First-principles data

compound & symmetry & method & formation energy per atom [eV per atom] \\
\hline
tetragonal AgIn$_{4}$AlSe$_{8}$ (silver indium aluminum selenide) & #111 & HSE06 & -0.68 \\